MgCd3Hg2S6 (space group P3m1, no. 156) | N12 | compression modulus 58 GPa
HfV2O (space group Cmmm) | MACE-MPA-0 (machine-learned potential) (remark: doubtful: the cell is unstable against strain in DFT) | compression modulus 146 GPa
W5Cr (space group P4/mmm, no. 123) | GGA-PBEsol | compression modulus 314 GPa
Hf2Zr2CN3 (space group P4/mmm, no. 123) | SevenNet-0 (machine-learned potential) | compression modulus 253 GPa
InGa4Al2As7 (space group R3m, no. 160) | PET-OMat-S (machine-learned potential) | compression modulus 59 GPa
Ru2PtNi (space group P4mm, no. 99) | GGA-PBEsol | compression modulus 293 GPa
Hf2RuPd (space group Fm-3m, no. 225) | PET-OMAD-S (machine-learned potential) | compression modulus 173 GPa
Rb2ZnGeTe4 (space group I-42m, no. 121) | GGA-PBEsol | compression modulus 19 GPa
LaCoZnGa2 (space group I-4m2, no. 119) | HSE | compression modulus 80 GPa
ordered SrMgSi0.75Ge0.25 (space group Pm, no. 6) | GGA-PBEsol | compression modulus 46 GPa
ordered MgS0.2Te0.8 (space group I-4m2, no. 119) | PET-OMAD-S (machine-learned potential) | compression modulus 38 GPa
In3BP2Sb2 (space group Cm) | PET-OMAD-S (machine-learned potential) | compression modulus 58 GPa